With ωB97M-V/SMD//B3LYP-D4 with no outer waters, we obtain for aqueous [Ga(C3H4N2)2(OH)(H2O)3]²⁺ (octahedral, singlet, ligand bound by 2 ring N, protonated at ring N ×2; ligand, in any protonation state: pyrazole) an intrinsic atomic orbital charge on Ga of 1.27 e, a mean intrinsic atomic orbital charge per pyrazole ligand of 0.31 e, a mean intrinsic atomic orbital charge per water ligand of 0.22 e, an intrinsic atomic orbital charge on the hydroxide ligand of -0.56 e and an intrinsic atomic orbital charge on the most positive H of 0.447 e.